Computed values

reaction of the OH⁻ anion with Si(OSiH3)(OH)2–OSiH3 (model compound for SiO2) that cleaves the Si–O linkage in water, 4 additional explicit water molecules, 1 M etchant, associative mechanism; ωB97M-V/SMD//B3LYP-D4 (remark: this method missed its lab check); gas-phase electronic term ΔE‡_gas of the Gibbs energy of activation at 25 °C: 49.1 kJ/mol; implicit-solvent correction to the activation free energy at 25 °C: 6.5 kJ/mol; ZPE part of the Gibbs barrier (25 °C): 1.4 kJ/mol; thermal enthalpy part of the Gibbs energy barrier at 25 °C: -4.8 kJ/mol; −TΔS contribution to ΔG‡ at 25 °C: 11.5 kJ/mol
the aqueous cleavage of the Sc-N bond of Sc(OH)2(H2O)-NHSc(OH)2(H2O) (a cluster model of ScN) by HF with H3O⁺, 3 further explicit waters, etchant at 1 mol/L, its parts already together, a path on which the metal first binds the new group; ωB97M-V/SMD//B3LYP-D4 (remark: this method missed its lab check; the metal has fewer neighbors than in many solids, so may react far more easily than its film; the metal may hold too few waters; ωB97M-V's barriers on metals are below measured ones; forms with a further bridge, which can be much lower, were left out); gas-phase electronic term ΔE‡_gas of the Gibbs energy of activation at 25 °C: 79.3 kJ/mol; implicit-solvent correction to the activation free energy at 25 °C: -16.8 kJ/mol; ZPE part of the Gibbs barrier (25 °C): -10.6 kJ/mol; thermal enthalpy part of the Gibbs energy barrier at 25 °C: -2.9 kJ/mol; −TΔS contribution to ΔG‡ at 25 °C: 4.9 kJ/mol
reaction of the HF2⁻ anion with Ge(OGeH3)(OH)2–OGeH3 (model compound for GeO2) that cleaves the Ge–O linkage in water, 3 additional explicit water molecules, 1 M etchant, associative mechanism; ωB97M-V/SMD//B3LYP-D4 (remark: this method missed its lab check); gas-phase electronic term ΔE‡_gas of the Gibbs energy of activation at 25 °C: -124.7 kJ/mol; implicit-solvent correction to the activation free energy at 25 °C: 83.0 kJ/mol; ZPE part of the Gibbs barrier (25 °C): 12.8 kJ/mol; thermal enthalpy part of the Gibbs energy barrier at 25 °C: -2.1 kJ/mol; −TΔS contribution to ΔG‡ at 25 °C: 61.0 kJ/mol
H3O⁺-assisted Si–O bond scission of Si(OH)2F-OH by aqueous H3PO4, 3 additional explicit water molecules, 1 M preassociated etchant, associative pathway; ωB97M-V/SMD//B3LYP-D4 (remark: this method missed its lab check); gas-phase electronic term ΔE‡_gas of the Gibbs energy of activation at 25 °C: -49.4 kJ/mol; implicit-solvent correction to the activation free energy at 25 °C: 21.4 kJ/mol; ZPE part of the Gibbs barrier (25 °C): 14.4 kJ/mol; thermal enthalpy part of the Gibbs energy barrier at 25 °C: -7.0 kJ/mol; −TΔS contribution to ΔG‡ at 25 °C: 68.6 kJ/mol